Calculated properties

Within rev-vdW-DF2, ordered W0.5Mo0.5Se2 [P-6m2] is found to have a volume of 20.6 Å³/atom.
NbSi2C3 [P3m1] (ε_biax = -2.4% in the (11-20) plane) was studied in DFT (PBE), where its volume equals 11.4 Å³/atom.